tetragonal In2S3
functional: the study of doping limits (r2SCAN, against HSE06's band edges)
p-type doping limit above the valence-band top: 1.02 eV
n-type doping limit below the conduction-band bottom: -0.48 eV
lower doping limit: -0.48 eV

Al2Te2Se (space group Imm2)
functional: the study of doping limits (r2SCAN+rVV10, against HSE06's band edges)
p-type doping limit above the valence-band top: 0.21 eV

SrIn2O4 (space group Pnma)
functional: the study of doping limits (r2SCAN, against HSE06's band edges)
p-type doping limit above the valence-band top: 0.86 eV
n-type doping limit below the conduction-band bottom: -0.51 eV

ZrTi2O6 (space group P1)
functional: the study of doping limits (r2SCAN, against HSE06's band edges)
p-type doping limit above the valence-band top: 1.88 eV

Sc2GeTe4 (space group C2/m)
functional: the study of doping limits (r2SCAN, against HSE06's band edges)
p-type doping limit above the valence-band top: 0.61 eV
n-type doping limit below the conduction-band bottom: 1.03 eV
lower doping limit: 0.61 eV

Sr2Si5N8 (space group Pmn21)
functional: the study of doping limits (r2SCAN, against HSE06's band edges)
p-type doping limit above the valence-band top: 0.04 eV
n-type doping limit below the conduction-band bottom: 1.05 eV

Ge2SiSe6 (space group I-42d)
functional: the study of doping limits (r2SCAN+rVV10, against HSE06's band edges)
p-type doping limit above the valence-band top: -0.24 eV
n-type doping limit below the conduction-band bottom: 0.21 eV
higher doping limit: 0.21 eV

yttrium aluminum selenide (YAlSe3) (space group P21/c)
functional: the study of doping limits (r2SCAN+rVV10, against HSE06's band edges)
p-type doping limit above the valence-band top: 0.36 eV
n-type doping limit below the conduction-band bottom: 0.185 eV